Computed values

crystal	system	method	remark	result
Si-O bond breaking by acid hydrolysis (H₃O⁺, aqueous) in the Si(OH)₂F-OSi(OH)₃ cluster model of SiO₂	associative pathway, 4 additional explicit waters, etchant concentration 1 mol/L	ωB97M-V/C-PCM//B3LYP-D4	this method missed its lab check; the change with temperature is unreliable; probably too high, as the hydronium must stay beside the bond	per-bond log10 TST rate (rate in s⁻¹) for 1 M etchant at T = 80 °C -0.4; per-bond log10 TST rate (rate in s⁻¹) for 1 M etchant at T = 160 °C -0.3
neutral hydrolysis in water of the Si–C linkage in SiF₃–CH₂OH (cluster model of a low-k film as made or after plasma exposure)	microsolvated by 3 additional waters, in pure water, associative channel	LC-ωPBE-D3(BJ)/SMD//B3LYP-D4	this method missed its lab check; the change with temperature is unreliable	log10 of the Eyring rate constant per bond (s⁻¹) in pure water at 80 °C -7.6; log10 of the Eyring rate constant per bond (s⁻¹) in pure water at 160 °C -5.4
splitting of Si(CH₃)₂(OH)–OSiH₃ (a cluster mimicking low-k organosilica) at the Si–O bond by HF and H₃O⁺ acting together in water	3 extra explicit H2O, [preassociated etchant] = 1 M, direct route, no adduct	PBE0-D3(BJ)/SMD//B3LYP-D4	this method missed its lab check	decadic logarithm of the Eyring–Polanyi rate per bond in s⁻¹ at 25 °C with the pre-formed etchant complex at 1 mol dm⁻³ -2.6